Calculated properties

| Compound | Symmetry | Case | Functional | Remark | Result |
|---|---|---|---|---|---|
| Ni5Cu | P-6m2 | - | GGA-PBEsol | - | atomic volume 11 Å³/atom |
| Ga4NP2As | P3m1 | - | r²SCAN | - | density ρ 4.806 g/cm3; avg. NN distance rNN 2.226 Å; unit-cell edge length a 3.734 Å; c 12.30 Å; d_avg (Ga site to first-shell neighbours) 2.291 Å |
| MoSSe | Cm | - | GFN1-xTB (tight binding) | doubtful: it relaxed to a cell whose proportions differ from the given one's by over 8% | atomic volume 19 Å³/atom |
| Sc2CoAs | Amm2 | -2.4% biaxial strain in the (010) plane | WC | - | density of states within about 0.2 eV of the Fermi energy 0.809 states/eV per atom; mean magnitude of the group velocity on the Fermi surface 2.288 10⁵ m/s |
| YRuZn4 | F-43m | - | PET-OMAD-S (machine-learned potential) | - | polycrystalline shear modulus in the Voigt-Reuss-Hill approximation 52.97 GPa; E_Hill 138.5 GPa; elastic modulus C11 193.8 GPa; elastic modulus C12 83.27 GPa; elastic modulus C44 51.50 GPa; ν_VRH 0.308 |
| Ti8Fe3Ag | P4/mmm | - | PET-OMat-S (machine-learned potential) | - | polycrystalline shear modulus in the Voigt-Reuss-Hill approximation 60.65 GPa; E_Hill 158.0 GPa; elastic modulus C11 259.1 GPa; elastic modulus C12 59.79 GPa; elastic modulus C13 91.63 GPa; elastic modulus C33 196.9 GPa |
| In2Ga3As4Sb | I-4m2 | -1% uniaxial strain along [100] | r²SCAN | - | c 29.92 Å; density ρ 5.490 g/cm3; avg. NN distance rNN 2.541 Å; distance from gallium to the closest atom in its first coordination shell 2.482 Å; distance from gallium to the furthest atom in its first coordination sphere 2.498 Å; average lateral strain 0.235 % |
| BaZnO2 (barium zinc oxide) | P4/nmm | - | GGA-PBEsol | - | calculated smallest direct gap 2.732 eV |